PET-OMat-S (machine-learned potential) predicts that BaAl2S4 (space group I422) has a K_0 of 32 GPa.
HSE06 predicts that NbVW (space group Imma) has a K_0 of 241 GPa.
PET-OMat-S (machine-learned potential) gives WPtRu (space group P4/nmm) a K_0 of 257 GPa.
PBEsol predicts that Ba2Ca2Ag4AsP3 (space group Cm) has a K_0 of 62 GPa.
MACE-MPA-0 (machine-learned potential) predicts that Ba3Ag2Cd2As4 (space group P-3m1) has a K_0 of 45 GPa.
PBEsol gives Lu2BiTe (space group R-3m) a K_0 of 66 GPa.
PET-OMat-S (machine-learned potential) gives Ta3Cu2 (space group I4/mmm) a K_0 of 174 GPa.
PBEsol predicts that Ca3AlO (space group Pm-3m) has a K_0 of 55 GPa.